compound & symmetry & theory & result \\
\hline
SrGeF & R-3m & HSE06 hybrid DFT & calculated smallest direct gap 1.111 eV; shear modulus (Hill average) 37.56 GPa; Young's modulus (Hill average) 92.78 GPa; Poisson's ratio (Hill average) 0.235; longitudinal speed of sound in a polycrystal 4.795 km/s; transverse speed of sound in a polycrystal 2.822 km/s \\
HfTaGaC & P3̄m1, trigonal & RPA@r²SCAN & formation energy -0.7 eV/atom \\